Simulation summary

Within r2SCAN molecular dynamics, the recoil ejection of SiF from the surface of bare buckled-dimer Si(100)-p(2×2) + F (3.4 nm⁻²) (kick along the outward normal to the group SiF as a whole, which has 3 Si-Si bonds to the surface and whose Si lies 1.52 Å below the highest atom, 1.18 nm² cell at 0 K, one trajectory after a recoil of 8.549 eV) is found to have an atomic-sphere magnetic moment of the SiF group at t = 8.97 fs of 0.00 Bohr magnetons, an atomic-sphere magnetic moment of the SiF group at t = 18.73 fs of 0.00 Bohr magnetons, an atomic-sphere magnetic moment of the SiF group at t = 30.37 fs of 0.00 Bohr magnetons, an atomic-sphere magnetic moment of the SiF group at t = 45.29 fs of 0.01 Bohr magnetons, an atomic-sphere magnetic moment of the SiF group at t = 64.11 fs of 0.00 Bohr magnetons and an atomic-sphere magnetic moment of the SiF group at t = 82.23 fs of 0.00 Bohr magnetons.